Computed values

| Compound | Symmetry | Case | Method | Remark | Result |
|---|---|---|---|---|---|
| chalcopyrite copper thiogallate | I-42d | Re substituting for Ga (ReGa), 1-in-8 replacement | MACE-MPA-0 (machine-learned potential) | - | substitution energy E_sub 3.02 eV |
| Hf3C2O | C2/m | (100) surface, 4.9 Å film | r²SCAN | - | mean nearest-neighbour distance 2.150 angstrom; film thickness t from the outermost nuclear positions 3.203 angstrom; separation of the closest pair of atoms 2.073 angstrom |
| V3AgS6 | R-3 | (11-20) face, 10.9 Å thick film | rMS-RPBEl | doubtful: it includes the strain energy of another functional's geometry | specific surface energy -0.03 J/m² |
| LaCuGa | P31m | Mg substituting for Cu (MgCu) (next to 3 Ga and 6 La), 1-in-18 replacement | PBEsol | - | substitution energy E_sub 0.89 eV |
| Ta5VSn2 | P-4m2 | Nb substituting for vanadium (Nb_{V}), 1-in-4 replacement | TM | doubtful: it includes the strain energy of another functional's geometry | substitution energy E_sub -0.34 eV |
| BaRhCu2 | R3m | (11-20) surface, 6.4 Å film | PBEsol | - | DOS within ~0.2 eV of EF 0.585 states/eV per atom |
| MoNiAs | P-62m | - | LDA | - | DOS within ~0.4 eV of EF 0.722 states/eV per atom |
| MgScRhPd | F-43m | - | HSE06 | - | calculated Eg 0.00 eV |